Simulation summary

PtZrS2Se2, 2D slab
functional: PBEsol
remark: doubtful
E_vac − E_CBM: 4.8 eV